First-principles data

[HSE06 hybrid DFT] quartz-type boron phosphate (space group #152): calculated band gap = 9.35 eV
[PBEsol+DMFT at 600 K with a fixed double counting] Mn2ZnAl2Si2 (space group I4/mmm), double counting: fixed, kelvin: 600: magnetic ions' share of the states at the poorer edge of the gap by DMFT, taken as 0 if there is no gap or a wide band sets it = 0.0 %, mean lasting moment of the Mn atoms by DMFT = 0.0 μB